First-principles data

Within r²SCAN on r²SCAN+rVV10 geometries, an O atom (bonded to H and C, and to 2 Mo of the surface) of intact adsorbed MeOH on Mo(110)-(2×1) with 0.5 ML of O in threefold hollow sites (coverage = 0.89/nm2) is found to have a Bader charge of O (ground state) of -1.24 e, a Bader charge of O (with the core hole, counting its charge) of -0.85 e and an adsorbate's gain of Bader electrons with the core hole (which overstates the charge transfer) of 0.37.
the gas-phase reaction AsH2(tBu) + HF → AsH(tBu)F + H2 was studied in PBE0-D3(BJ) (remark: not checked against measurements; the barrier from the reactants' complex may be much higher), where its activation enthalpy at 298 K (one step, from separated reactants) equals 194.1 kJ/mol and its activation entropy at 298 K and 1 bar (one step, from separated reactants) equals -133 J/(mol K).
Within r2SCAN, an O atom (neighbours Zn at 1.98 Å (which has 4 O), Zn at 2.00 Å (4 O), Zn at 2.01 Å (3 O), Zn at 2.09 Å (4 O); 2.47 Å from the defect) at an O vacancy (charge +1; the missing O was bonded to 3 Zn; nearest metals Zn at 1.9 Å, Zn at 1.9 Å, Zn at 2.5 Å, Zn at 3.0 Å and Zn at 3.0 Å) in amorphous In-Ga-Zn oxide (In:Ga:Zn = 1:1:4) (remark: not checked against measurements; a learned potential made the glass; it may ionize in a larger cell; this form is never the stable one in HSE06) is found to have an isotropic ¹⁷O hyperfine coupling of -78.0 MHz, a principal ¹⁷O hyperfine value (smallest in size) of -72.9 MHz, a principal ¹⁷O hyperfine value (middle in size) of -73.2 MHz and a principal ¹⁷O hyperfine value (largest in size) of -87.8 MHz.
Within transition-state theory on PBE0-D3(BJ)//ωB97M-V, the gas-phase reaction AlMe2Cl + H2O → AlMe2(OH) + HCl (remark: not checked against measurements; the saddle lies below the separated products; the reactants first form a complex; the barrier from the reactants' complex may be much higher) is found to have a log10 of the rate per molecule in s⁻¹ under 100 Pa of the co-reactant (200 °C) of 2.6, a log10 of the rate per molecule in s⁻¹ under 100 Pa of the co-reactant (300 °C) of 2.6 and a log10 of the rate per molecule in s⁻¹ under 100 Pa of the co-reactant (400 °C) of 2.7.
Within RPBE + harmonic transition-state theory on rescaled r²SCAN geometries and vibrations, F migration by the interstitial mechanism in Ni2Si [Pnma] (in the slowest direction, along [100]) (remark: not checked against measurements; most of the impurity would be trapped at vacancies, so a measured diffusivity would be lower) is found to have a log10 of the diffusivity in m²/s (100 °C) of -14.8, a log10 of the diffusivity in m²/s (400 °C) of -11.2, a log10 of the diffusivity in m²/s (800 °C) of -9.6, an activation energy of diffusion (Arrhenius slope at 400 °C) of 0.60 eV and a log10 of the diffusion prefactor D0 in m²/s (400 °C) of -6.7.
Within RPBE//rev-vdW-DF2, the dissociation of adsorbed CH<sub>3</sub>CC into adsorbed CH<sub>2</sub>CC and H on Mo/N-terminated β-Mo<sub>2</sub>N(001) (remark: not checked against measurements; the program warned about an electronic state) is found to have a reaction energy (each species adsorbed separately) of -0.19 eV.
one Fe atom on free-standing monolayer 1H-MoTe2 with one Mo vacancy was studied in r²SCAN+rVV10 (remark: not checked against measurements; the atom falls into the opening, which then holds it; leaving the opening costs more), where its barrier to pass through the sheet from where it lands equals 0.00 eV.
Within DD-PBE0 on HSE06 geometries, In on Hf's site next to a vacancy of O in monoclinic HfO2 [P21/c] (charge -2, spin 1/2, on the O site with 3 Hf at a mean 2.08 Å, about C1 symmetry, nucleus: Hf with 7 O at 2.08 to 2.23 Å, 3.33 Å from the atom with the most spin) (remark: hardly checked against measurements for such a metal; the orbital term is left out, and may be large; the isotropic part lacks core polarization) is found to have an isotropic ¹⁷⁷Hf hyperfine coupling a of -12.2 MHz and an axial ¹⁷⁷Hf hyperfine coupling b (A∥ = a + 2b) of 3.40 MHz.
Within ωB97X-D3(BJ), the transition state for Al(CH<sub>3</sub>)<sub>3</sub> + B(OH)(OSiH<sub>3</sub>)<sub>2</sub> → Al(OB(OSiH<sub>3</sub>)<sub>2</sub>)(CH<sub>3</sub>)<sub>2</sub> + CH<sub>4</sub> in the gas phase (singlet path; second reactant: a molecular model of boron's hydroxyl; surface modeled: silica) is found to have a H-C distance (forming bond) of 1.52 Å and a H-C Mayer bond order (forming bond) of 0.38.
O interstitial in amorphous In-Zn-O (In:Zn = 5:1) (at a site where it rests at charge 0 as a peroxide ion, with O bonded to Zn at 1.98 Å, Zn at 2.05 Å, In at 2.22 Å, and O bonded to Zn at 2.01 Å, In at 2.42 Å, In at 2.44 Å, Fermi level at the conduction band minimum, against ½O2) was studied in HISS (remark: a learned potential made the glass; not checked against measurements, and a related check on crystals missed; one site in one model; includes a lasting rearrangement of the glass), where its formation energy (charge -2) equals -1.01 eV.
the reaction CH2CCH2* → CH2CCH* + H* on Si-terminated MnP-type RhSi(011) (axes b < a < c) was studied in r²SCAN+rVV10//rev-vdW-DF2 (remark: not checked against measurements), where its reaction energy (each species adsorbed separately) equals 0.33 eV.
Within rev-vdW-DF2//r²SCAN+rVV10, the reaction Mo(NtBu)2(NMe2)2 → Mo(NtBu)(NMe2)2* + NtBu* (Mo(NtBu)2(NMe2)2 = bis(tert-butylimido)bis(dimethylamido)molybdenum) at a full inhibitor layer of 3-hexyne (bound by hexyne → C6H9* + ½ H2; 3.4 per nm²) on bare tungsten(110) (lateral cell area: 1.48 nm²) (remark: not checked against measurements; from a constrained structure, not a true saddle; its electronic state is in doubt) is found to have a transition-state energy (relative to the separated reactants) of 6.96 eV, an activation barrier (from the adsorbed state) of 7.68 eV and a shift of the transition-state energy by the inhibitor (inhibited less uninhibited surface, each at its best site) of 11.42 eV.
Within DD-PBE0, substitutional F at the O site in a-InGaZnO with In:Ga:Zn = 2:3:1 (at the oxygen site bound to gallium at 1.86 and 2.06 Å and to indium at 2.20 and 2.23 Å prior to defect formation) (remark: a learned potential made the glass; not checked against measurements; one site in one model; includes a lasting rearrangement of the glass) is found to have a transition level below conduction band (+1/-1) of 0.02 eV.
Within rev-vdW-DF2//r²SCAN+rVV10, the reaction MoCl5 → MoCl4* + Cl* at a full inhibitor layer of acetic acid (bound by AcOH → C2H3O2* + ½ H2; 6.7 per nm²) on bare copper(111) (lateral cell area: 1.48 nm²) (remark: not checked against measurements; the inhibitors move aside, over an unknown barrier) is found to have a transition-state energy (relative to the separated reactants) of 0.46 eV, a shift of the transition-state energy by the inhibitor (inhibited less uninhibited surface, each at its best site) of 2.85 eV and a reaction energy (from the separated reactants to the adsorbed products) of -0.72 eV.
Within RPBE on rescaled rev-vdW-DF2 geometries, one Ti atom filling a single Co vacancy 0.1 Å beneath the Co/Si-terminated (100) facet of CoSi (remark: the same calculation in rev-vdW-DF2 missed its lab check on pure metals; the clean slab may be magnetic) is found to have a substitution energy (Ti taken from solid Ti, Co returned to ferromagnetic solid Co) of 0.38 eV.
the elementary step Nb(CH<sub>2</sub>)(CH<sub>3</sub>)<sub>2</sub>Cl<sub>2</sub>* + * → Nb(CH<sub>3</sub>)<sub>2</sub>Cl<sub>2</sub>* + CH<sub>2</sub>* on Si-terminated NbSi<sub>2</sub>(10-12) was studied in optB88-vdW//rev-vdW-DF2 (remark: the same calculation in rev-vdW-DF2 missed its lab check; a bond is so stretched that an adsorbate may be little more than its pieces; the barrier may be far too high, as the path may not begin at the reactant's lowest pose), where its activation barrier from the adsorbed reactant equals 1.15 eV.
V<sub>3</sub>B<sub>4</sub> [#71] was studied in PBEsol (remark: not checked against measurements), where its product ρλ of resistivity and mean free path (constant mean free path, along a) equals 7.79 ×10⁻¹⁶ Ω m², its product ρλ of resistivity and mean free path (constant mean free path, along b) equals 9.63 ×10⁻¹⁶ Ω m², its product ρλ of resistivity and mean free path (constant mean free path, along c) equals 9.94 ×10⁻¹⁶ Ω m² and its product ρλ of resistivity and mean free path (constant mean free path, averaged over directions) equals 9.01 ×10⁻¹⁶ Ω m².
An O atom (bonded to 2 In and 2 Zn at 2.05 to 2.15 Å) in low-density amorphous InGaZnO<sub>4</sub> (5.53 g/cm³) (quenched, defect-free, sample ID 5) was studied in r2SCAN (remark: such values missed their lab check; a learned potential made the glass), where its quadrupole coupling C_Q of ¹⁷O equals 1.94 MHz and its field-gradient asymmetry η equals 0.72.
Molybdenum-site zinc (Zn<sub>Mo</sub>) in 2H-MoSe<sub>2</sub> was studied in DD-RSH-CAM, where its zero phonon line (hole capture at charge -2) equals 1.07 eV, its relaxation energy (hole capture at charge -2) equals 0.06 eV, its emission peak if radiative (hole capture at charge -2) equals 1.01 eV and its emission width at 300 K (hole capture at charge -2) equals 0.13 eV.
Within detailed balance with unit sticking on optB88-vdW//rev-vdW-DF2, CpH adsorbed on Al-terminated Al3Ta(110) (remark: the same calculation in rev-vdW-DF2 missed its lab check on binding energies) is found to have a log10 of the desorption rate constant in s⁻¹ (200 °C) of 7.7, a log10 of the desorption rate constant in s⁻¹ (300 °C) of 9.4 and a log10 of the desorption rate constant in s⁻¹ (400 °C) of 10.5.
Si substituting for Ru in an amorphous SiO<sub>2</sub> capacitor with Ru(0001) electrodes and 1.1 additional O atoms per nm² (electrode surface layer at interface 1, local coordination 1×O + 9×Ru, areal concentration 10.5×10¹³ cm⁻²) was studied in r2SCAN (remark: one site in one model), where its length of the Si atom's shortest bond, to Ru equals 2.47 Å and its Bader charge of the Si atom equals 0.28 e.
A surface N atom (bonded to H and Si, and to Ta of the adsorbate; donating an H bond to N; 0.1 Å above the adsorbate-free surface's top heavy atom) beside intact adsorbed TaCl5 on β-Si<sub>3</sub>N<sub>4</sub>(0001) slab terminated by 6.0 NH<sub>2</sub> and 6.0 NH per square nanometer of surface (coverage = 0.67/nm2) was studied in HSE06 ΔSCF on r²SCAN+rVV10 geometries (remark: its lab check passed, but had no case like this; a bond of the surface opens), where its core-level N 1s binding energy (from the vacuum level of the adsorbate-free surface, calibrated to one measured line) equals 400.53 eV and its core-level N 1s binding-energy shift (relative to the substrate's own line) equals 0.09 eV.
Within scalar-relativistic Hartree-Fock, the Be–Ge pair (neutral atoms, isolated) (lowest state identified, spin-unrestricted SCF) (remark: unlike r2SCAN's) is found to have a net number of unpaired spins (1 Å apart) of 2, a net number of unpaired spins (1.4 Å apart) of 4, a net number of unpaired spins (1.5 Å apart) of 4, a net number of unpaired spins (1.6 Å apart) of 4 and a net number of unpaired spins (1.8 Å apart) of 4.
the electron-induced ion-pair dissociation of gaseous GeCl<sub>3</sub>(OAc) into the GeCl<sub>3</sub>⁻ anion and a rearranged OAc⁺ cation was studied in r²SCAN-D4//ωB97X-D3(BJ) (remark: not checked against measurements), where its thermochemical threshold energy at 0 K equals 7.62 eV.
Within B3LYP-D4/C-PCM, the wet-etch step in which aqueous HF<sub>2</sub>⁻ breaks the Ge-Si bond of the SiGe cluster model Ge(GeH<sub>3</sub>)(SiH<sub>3</sub>)(OH)-SiH<sub>3</sub> (adduct-free direct pathway, 1 M etchant, 3 added explicit waters) (remark: this method missed its lab check; rough, as its top isn't a saddle; ωB97M-V's barriers for Ge and SiGe are far above those from measured etch rates) is found to have a Gibbs energy rise at 25 °C (between the two points that set ωB97M-V's barrier) of 162.0 kJ/mol.
Sn interstitial in a-InGaZnO<sub>4</sub> (charge: +4, configurational average over supercells) was studied in DD-PBE0 on r²SCAN geometries (remark: not checked against measurements; a learned potential made the glass; a lower path may be missing), where its barrier to migrate 10 Å from its lowest site equals 3.82 eV.
Selenium-site sulfur (S<sub>Se</sub>) in GeAsSe [#52] (μ<sub>i</sub> = μ<sub>i</sub>(pure element) for every species) was studied in r²SCAN+rVV10 with HSE06 band edges (remark: not checked against measurements), where its formation energy with Fermi level in mid gap equals -0.14 eV and its most stable charge with Fermi level in mid gap equals 0.00 e.
Within ωB97M-V//ωB97X-D3(BJ), the gas-phase dissociation Te(OH)⁺ → Te⁺ + OH (remark: not checked against measurements) is found to have a dissociation energy at 0 K of 2.99 eV.
gaseous VO2 (name: vanadium dioxide) was studied in CCSD(T)//ωB97X-D3(BJ), where its adiabatic ionization energy equals 8.29 eV.
Within ωB97M-V/C-PCM//B3LYP-D4, HCl(aq) + Zn(OH)(OGa(OH)<sub>2</sub>(H<sub>2</sub>O))(H<sub>2</sub>O)<sub>2</sub>(aq) → Ga(OH)<sub>3</sub>(H<sub>2</sub>O)(aq) + ZnCl(OH)(H<sub>2</sub>O)<sub>2</sub>(aq) (1 M undissociated species in pure water, implicit solvent only) (remark: checked against only a few measurements) is found to have a Gibbs energy of reaction at 25 °C of -24.2 kJ/mol.
polar orthorhombic (space group No. 29) Hf<sub>0.5</sub>Zr<sub>0.5</sub>O<sub>2</sub> co-substituted with Al (3.12% of cation sites) and Ga (3.12% of cation sites) plus compensating O-site vacancies (1.56% of O sites) (relaxed lattice parameters and positions (zero stress), one Hf<sub>15</sub>Zr<sub>15</sub>AlGaO<sub>63</sub> SQS, no configurational averaging) was studied in HSE06 (remark: not checked against measurements), where its calculated band gap (counting any defect levels) equals 5.19 eV.
Within PBE0-D3(BJ) on r²SCAN+rVV10 geometries, the reaction B-C + HF → B-F + H-C of one molecule with one B-C bond in SiBCN glass (H atomic fraction 8%, model stoichiometry Si<sub>28</sub>B<sub>24</sub>N<sub>54</sub>C<sub>8</sub>H<sub>10</sub>) (3 typical bonds, averaged) (remark: the same calculation in r2SCAN+rVV10 missed its lab check on reaction energies; the glass is a bond-switching model; this glass's gap and easiest reactions may be those of defects; many such bonds gave no path) is found to have a reaction energy (from the free gas and the empty glass, negative if favourable) of -0.70 eV.